r2SCAN+rVV10 run on clean NiSi(010) slab (Miller indices referred to the Pnma cell with b shortest), surface Si atom (bonded to 4 Ni and Si, and to N of the adsorbate; 0.1 Å above the adsorbate-free surface's top heavy atom; one of 2 alike) beside intact adsorbed Zr(NMe2)4, adsorption density 0.44 nm⁻² (remark: the thin slab distorts; the surface is metastable, as it has a lower form; partly dissociated, with a bond stretched by over 18%) finished: shortest Si-Ni bond distance = 2.27 Å, longest Si–Ni bond length = 2.41 Å, bond length d(Si-Si) = 2.47 Å, silicon–nitrogen bond distance to the adsorbate = 1.85 Å